* Au4Sn3Bi [Cmmm]: DFT (r2SCAN) formation energy per atom -0.06 eV/atom
* CaY5Ag6 [Cmmm]: DFT (r2SCAN) formation energy per atom -0.32 eV/atom
* AuZn3 [P63/mmc]: DFT (r2SCAN) formation energy per atom -0.16 eV/atom; vs experimental value: AuZn3 (Pm-3n): formation enthalpy -93.8 kJ/mol (298 K)
* LaPdGa2 [Cmmm]: DFT (r2SCAN) formation energy per atom -0.82 eV/atom